Simulation summary

Rb$_3$GdSb$_2$O$_6$ (space group No. 164) by DFT-HSE06 => calculated band gap 3.78 eV
Ba$_2$LuAg$_5$S$_6$ (space group No. 12) by DFT-HSE06 => calculated band gap 2.30 eV
La$_2$MnNiSi$_4$ (space group No. 38) by DFT-r2SCAN => calculated band gap 0.00 eV
LiY$_2$PtO$_6$ (space group No. 14) by DFT-r2SCAN => calculated band gap 0.11 eV
FeNiIr$_2$ (space group No. 119) by DFT-HSE06 => calculated band gap 0.00 eV
BaSr(CO$_3$)$_2$ (space group No. 15) by DFT-HSE06 => calculated band gap 6.65 eV
BiScIn$_2$S$_6$ (space group No. 11) by DFT-HSE06 => calculated band gap 2.48 eV
SrZn2F6 (space group P-31m) by GW (G₀W₀@r2SCAN) => calculated band gap 9.20 eV
potassium octafluororhenate(VI) (K$_2$ReF$_8$) (space group No. 62) by DFT-HSE06 => calculated band gap 3.25 eV
BaAgMgF$_7$ (space group No. 14) by DFT-HSE06 => calculated band gap 2.88 eV
TiHSeBr (space group No. 160) by DFT-HSE06 => calculated band gap 1.79 eV
Th$_3$HgC (space group No. 221) by DFT-r2SCAN => calculated band gap 0.00 eV
Y$_2$Co$_2$Ge$_3$ (space group No. 63) by DFT-HSE06 => calculated band gap 0.00 eV
CsAcSnS4 (space group P21/m) by DFT-HSE06 => calculated band gap 3.33 eV
Na$_3$MnIn$_3$O$_8$ (space group No. 166) by DFT-HSE06 => calculated band gap 3.72 eV
Ti4C2Se (space group Cmcm) by DFT-r2SCAN => calculated band gap 0.00 eV
YbTcRhSi$_2$ (space group No. 119) by DFT-HSE06 => calculated band gap 0.00 eV
Ag2PbSnBr6 (space group R-3) by DFT-HSE06 => calculated band gap 2.69 eV
CaSc$_2$Te$_4$ (space group No. 63) by DFT-HSE06 => calculated band gap 0.62 eV
C$_{15}$H$_{17}$NO (space group No. 4) by r2SCAN+rVV10 => calculated band gap 3.85 eV
Sc$_2$Pd$_5$Ga (space group No. 55) by DFT-r2SCAN => calculated band gap 0.00 eV
TaNbNi6 (space group Pmm2) by DFT-r2SCAN => calculated band gap 0.00 eV
Mg$_3$Zr$_2$TiN$_6$ (space group No. 12) by DFT-r2SCAN => calculated band gap 1.09 eV
Zn$_2$Te$_2$O$_7$ (space group No. 1) by DFT-HSE06 => calculated band gap 3.17 eV
Ag6SeSCl2 (space group P1) by DFT-HSE06 => calculated band gap 1.57 eV
double perovskite Cs2BiCuCl6 (space group Fm-3m) by DFT-HSE06 => calculated band gap 2.09 eV
fergusonite lutetium orthoniobate by DFT-HSE06 => calculated band gap 5.23 eV
K$_2$BiNpS$_4$ (space group No. 10) by DFT-HSE06 => calculated band gap 1.72 eV
Th2RuCl2 (space group R-3m, No. 166) by DFT-HSE06 => calculated band gap 0.00 eV
RuPt$_4$ (space group No. 166) by DFT-r2SCAN => calculated band gap 0.00 eV
NaSrBr$_2$Cl (space group No. 63) by DFT-HSE06 => calculated band gap 5.67 eV
C2H10Li2N2O8S2 (space group C2/c) by DFT-HSE06 => calculated band gap 7.81 eV